First-principles data

Crystal; Space group; Theory; Remark; Result
La3Mg3Au2In; P-62m; DFT (r2SCAN); -; volume 26.1 Å^3/atom
Ba3Fe3Se7; P6_3mc; hybrid DFT (HSE06); -; calculated minimum vertical gap between the valence and conduction bands 2.05 eV
Li2Po; Fm-3m; r²SCAN+rVV10; -; effective mass of electrons 0.34 m_0
C22H15Cl2O6P; P1; r²SCAN+rVV10; -; "average volume of carbon atoms by Bader partitioning 10.5 Å3; average volume of hydrogen atoms by Bader partitioning 6.0 Å3; average volume of phosphorus atoms by Bader partitioning 5.1 Å3; average volume of oxygen atoms by Bader partitioning 16.4 Å3; average volume of chlorine atoms by Bader partitioning 32.2 Å3"
Cu3TaSe2S2; Cmm2; DFT (r2SCAN); -; r2SCAN-calculated gap in the absence of spin-orbit effects 1.88 eV
La2RuCu; Amm2; DFT (r2SCAN); metallic, and in good metals electrons carry most of the heat; "Pugh's ratio B/G 4.68; compressional wave velocity 3.08 km/s; vt 1.26 km/s; mean sound speed 1.42 km/s; TD 147 K; minimum lattice contribution to the thermal conductivity 0.38 W/m-K"
C7H7NO6Zn; C2/c; r²SCAN+rVV10; -; calculated minimum vertical gap between the valence and conduction bands 3.42 eV
CoNiSb6; C2/m; DFT (r2SCAN); -; "mean net atomic charge of Co from Bader analysis -0.23 e; mean net atomic charge of Ni from Bader analysis -0.25 e; mean net atomic charge of Sb from Bader analysis 0.08 e"
Ag6InSb; P-6m2; DFT (r2SCAN); -; "ωp 5.53 eV; Fermi-surface rms average of vF 9.59 ×10⁵ m/s; ρ0λ product 15.9 ×10⁻¹⁶ Ω m²; lowest free-carrier plasma energy 5.38 eV; max. plasma freq. 5.84 eV; figure of merit ρλ along the optimal transport axis 14.1 ×10⁻¹⁶ Ω m²"
MgTaOsAl; F-43m; r²SCAN with spin–orbit coupling; -; "SOC-induced valence-band spin splitting 0.00 meV; coefficient α of the SOC-induced valence-band spin splitting 0.14 eV Å; conduction band spin-splitting energy 8 meV; spin-splitting coefficient αCB 0.29 eV Å"
Pd2Au2Zn5; P-1; DFT (r2SCAN); -; "Im ε_inter at ħω = 3 eV 11; Im ε_inter at ħω = 5 eV 5.3"
Ta4Mo3Pt; Pmmm; DFT (r2SCAN); -; maximum ρλ over the transport axes 13.7 ×10⁻¹⁶ Ω m²